- Hf0.5Zr0.5O2 (polar orthorhombic Pca2₁) doped with Yb on 12.5% of the cation sublattice and charge-balanced by vacancies on 3.12% of O sites, unstressed, one Hf14Zr14Yb4O62 SQS, uniform polarization inversion, SA-type oxygen displacement across the cation planes, Pbcm structure on the path: DFT (LDA) (remark: the same calculation in r2SCAN+rVV10 missed its lab check; real films switch at far lower fields) intrinsic switching field from the maximum slope of the energy path, forward 25.5 MV/cm, intrinsic coercive field from max. dE/dP along the path, backward switching 28.0 MV/cm
- Mo(110) with one threefold-site O atom per two top-layer Mo atoms (2×1 periodicity), surface Mo atom (bonded to 2 O and 10 Mo, and to N of the adsorbate; 1.0 Å below the adsorbate-free surface's top heavy atom) beside intact adsorbed NO, areal coverage of 0.89 per square nanometer: RPBE ΔSCF on r2SCAN+rVV10 geometries (remark: a bond of the surface opens) Fermi-referenced Mo 3d5/2 XPS binding energy calibrated to a single measured peak 228.47 eV, binding energy offset of the molybdenum 3d5/2 photoemission peak from the substrate's own peak 0.57 eV